{"compound": "gaseous Ge(NHMe)4", "method": "PBE0-D3(BJ)", "dipole moment [D]": 0.22, "HOMO energy [eV]": -6.16, "calculated HOMO-LUMO gap [eV]": 5.90, "zero-point energy [kJ/mol]": 572.9, "standard entropy at 298 K [J/(mol K)]": 502, "harmonic wavenumber of the strongest infrared band [cm-1]": 2994}